{"formula": "second transition state in the aqueous cleavage of the Si-Cl bond of Si(OSiH3)(OH)2-Cl (a cluster model of SiO2 with leftover Cl) by HF2⁻", "case": "3 further explicit waters, etchant at 1 mol/L, associative path; at this point: Si-Cl breaks", "xc": "B3LYP-D4/C-PCM", "length of the Si–Cl bond to the leaving group [angstrom]": 2.725, "magnitude of the imaginary frequency ν‡ [cm⁻¹]": 126}
{"formula": "initially bare bixbyite In2O3(111) surface after replacement of 0.6 O/nm² with F (2 F per O replaced)", "case": "reaction O(surface) + F2(g) → 2 F(surface) + 1/2 O2(g), lateral cell area of 1.78 nm²", "xc": "RPBE//r2SCAN+rVV10", "remark": "not checked against measurements", "ΔE_r averaged over coverage from 0 to this value [eV]": -4.78}
{"formula": "bare a-HfO2", "case": "aniline adsorbed, 1.19 nm² supercell, gas pressure 10 Pa", "xc": "transition-state theory on HSE06-D3(BJ)//r2SCAN+rVV10", "remark": "not checked against measurements; one patch of a glass that a learned potential made", "log10 θ_eq of the intact molecule at 250 °C, neglecting reactions": 0.0}
{"formula": "Ir(111) slab with a p(2×2) array of O adatoms in threefold fcc positions (¼ monolayer)", "xc": "PBEsol on r2SCAN+rVV10 geometries", "WF [eV]": 5.73}